Calculated properties

## COOH adsorbed on Ni/Si-terminated NiSi(010) (axes b < a < c)
rev-vdW-DF2 results
minimum adsorbate–surface O–Si distance: 1.76 angstrom
minimum adsorbate–surface C–Ni distance: 1.90 angstrom
max. O-C bond length (adsorbate): 1.33 angstrom
r(O–H) within the adsorbate: 0.98 angstrom